DFT results

With r²SCAN, we obtain for a (110) slab of tetragonal Ga2Se5 (gallium selenide) (I4/m, no. 87) a specific surface energy of 0.2 J m-2.
With Boltzmann equation in r2SCAN+rVV10, with Cs's mass set to 39.1, we obtain for monoclinic CsK2SnTe3 (cesium potassium tin telluride) (P21/c, no. 14) (temperature: 300, mass of: Cs, mass: 39.1) a coherence fraction κ_C/(κ_P + κ_C) at room temperature from r2SCAN BTE calculations with one element's mass modified of 46.00 %, a 4-phonon to total scattering rate ratio τ_4ph⁻¹/τ_tot⁻¹ for heat-carrying modes with one element's mass rescaled (phonon BTE, r2SCAN, 300 K) of 20.0 %, a mean free path Λ_50 at which the normalized cumulative κ_lat reaches 0.5 (r²SCAN BTE, one element's mass modified, T = 300 K) of 8.1 nm, an a-axis lattice thermal conductivity κ_lat at room temperature with mass substitution on one element (r2SCAN, phonon BTE) of 0.23 W/(m·K), a phonon thermal conductivity along the b axis at room temperature from r²SCAN Boltzmann transport calculations with the mass of one atomic species modified of 0.23 W/(m·K) and a phonon thermal conductivity in the c direction at room temperature from the BTE with r2SCAN force constants and one element assigned a different mass of 0.24 W/(m·K).
With Boltzmann equation in r2SCAN, we obtain for ilmenite-type MgGeO3 a Wigner coherence term as a fraction of the total lattice thermal conductivity at room temperature (r2SCAN, Boltzmann transport) of 2.17 %, a r2SCAN Boltzmann-transport lattice thermal conductivity anisotropy (highest/lowest direction) at room temperature of 1.26, a lowest directional κ_L at room temperature (r2SCAN, phonon BTE) of 14.44 W/(m·K), an average phonon linewidth-to-frequency ratio at room temperature from the Boltzmann transport equation with r2SCAN of 1.16 % and a lattice thermal conductivity (κ_xx + κ_yy + κ_zz)/3 at room temperature in r2SCAN of 16.96 W/(m·K).
Calculations on tetragonal Ba-Pd-Ag compound BaPd4Ag8 (I4/mmm, no. 139) with r²SCAN yield an E_f of -0.2 eV/atom.
With isotropic Eliashberg theory in r2SCAN, we obtain for DyPdZn (P-62m) a superconducting transition temperature from isotropic Eliashberg theory of 2.4 K.
With r2SCAN, with PBEsol+U's ε∞, we obtain for Ca3Mo2O7 (Cmc21) a max. k_t² of 0.5 %, a largest g_33 over all crystal orientations of 32.8 mV m/N, a largest ratio of the squared effective piezoelectric coefficient e31,f to the absolute permittivity of 2.2 GPa and a highest piezoelectric coupling k² for thickness-shear vibration of 1.0 %.
Calculations on rhombohedral Cu3Pt3S8 (copper platinum sulfide) (R-3m, no. 166) with r²SCAN yield a maximum local magnetic moment of 0.31 Bohr magnetons, a magnetic polarization J of 0.00 T, a modulus of the electron spin polarization P(E_F) of 0.00 % and a ferromagnetic stabilization energy relative to the lowest competing magnetic order of -10 meV per magnetic atom.
Calculations on monoclinic CuInTeS (Cc, no. 9) (temperature: 300) with Boltzmann equation in r2SCAN yield a mean κ_lat at room temperature obtained by solving the phonon Boltzmann equation with r2SCAN force constants of 5.90 W/(m·K), a lowest directional κ_L at room temperature (r2SCAN, phonon BTE) of 5.18 W/(m·K), a r2SCAN Boltzmann-transport lattice thermal conductivity anisotropy (highest/lowest direction) at room temperature of 1.29, a mean fractional phonon linewidth ⟨Γ/ω⟩ at room temperature from r²SCAN of 1.9 % and a relative coherence contribution to the lattice thermal conductivity at room temperature (r2SCAN) of 1.13 %.
Calculations on trigonal Sr3MgTa2O9 (strontium magnesium tantalum oxide) (P-3m1, no. 164) with HSE yield a calculated minimum direct energy gap of 5.13 eV.
Calculations on B2 HfCo (Pm-3m, no. 221) with r²SCAN yield a shear modulus of 85 GPa and a Young's modulus of 216 GPa.
Calculations on a (110) slab of tetragonal CuZn2AlSe4 (copper zinc aluminum selenide) (I-42m, no. 121) with r2SCAN+rVV10 yield a specific surface energy of 0.6 J m-2.
With HSE, we obtain for tetragonal AgGaSnS4 (silver gallium tin sulfide) (I-4, no. 82) a calculated minimum direct energy gap of 1.94 eV.